Simulation summary

SevenNet-0 (machine-learned potential) gives P(Se) (site 2 of 2) in LaLuCu2O2Se2 in #99 (1 in every 8 substituted) a substitutional energy of 0.94 eV.
HSE predicts that Hf(Zr) (15-fold site) in Zr5Ge3 in #193 (1 in every 20 substituted) has a substitutional energy of 0.25 eV.
HSE gives Co substituting for Au (next to 4 Ag, 2 Au and 6 Zn) in Au5Ag2Zn5 in C2/m (1 in 15) a substitutional energy of 0.32 eV.
rVV10 predicts that P substituting for Se (site 3 of 7) in Zr2Pt2SSe7 in P3m1 (1 in 21) has a substitutional energy of 1.43 eV.
mBEEF gives F(O) (site 1 of 3) in Ba5Co5O14 in #164 (1 in every 14 substituted) (remark: doubtful: it includes the strain energy of another functional's geometry) a substitutional energy of -2.18 eV.
r²SCAN predicts that Mg(Cu) in Cu2GeS2Se in #44 (1 in every 10 substituted) has a substitutional energy of -1.47 eV.
r²SCAN gives a vanadium-for-Zr substitution in Zr2FePd9 in #123 (1 in every 4 substituted) a substitutional energy of 2.34 eV.
SevenNet-0 (machine-learned potential) predicts that Be(O) (site 1 of 3) in gamma-trititanium pentoxide in #15 (1 in every 20 substituted) has a substitutional energy of 5.71 eV.